{"formula": "α-cristobalite SiO₂(101) surface with 4.9 single silanol groups per nm²", "case": "band of the O-H stretch of weakly hydrogen-bonded OH bonded to Si (the lower in wavenumber of 2 such; one mode per cell) at the reacting site before the step O-H* + RuCp2 → O-Ru(C5H5)* + CpH, 1.6 nm² cell", "xc": "rev-vdW-DF2", "mean length of the bonds involved in the stretch [Å]": 0.981}